DFT results

HfZrO4 (Pc), Y on Zr's site next to a vacancy of O, on the O site with 1 Hf + 2 Zr neighbours at a mean 2.11 Å, net spin 1 μB at charge 0 and 0 μB at charge -1, in a metastable form at charge -1
functional: HISS
remark: the pair isn't bound at some charges; the host also self-traps holes; such values missed their lab check
vertical emission energy if radiative (hole capture at charge -1): 4.13 eV
vertical photoionization energy (hole release from charge 0): 6.05 eV

amorphous InGaZnO4 (cooled at 3 K/ps), Zn atom (bonded to 4 O; to 5 O without the defect; 2.51 Å from the defect) at interstitial H (charge -1; as a hydroxyl; nearest metals Zn at 2.5 Å, In at 2.5 Å, Zn at 2.5 Å, In at 2.6 Å and Zn at 2.6 Å)
functional: HSE06 on r2SCAN geometries
remark: such values missed their lab check; a learned potential made the glass; it may ionize in a larger cell; metals trap two of the electrons, and in HSE06 such forms are almost never as stable as charge +1; includes a lasting rearrangement of the glass
quadrupole coupling C_Q of ⁶⁷Zn: -31.8 MHz